First-principles data

At the r2SCAN level, monoclinic Pb3Sn3Te5Se (C2/m, No. 12) (remark: doubtful: it includes the strain energy of another functional's geometry) shows a mixing enthalpy with respect to P-3m1 PbSnTe2 and P-3m1 PbSnSe2 of 7.249 meV per atom.